Calculated properties

With DFT-PBEsol, we obtain for a Ga-on-Ge substitution (next to 2 Ge and 2 Si) in GeSi2 (space group Fmmm) (1 of 12 replaced) a computed E_gap (HOMO-LUMO) of 0.000 eV.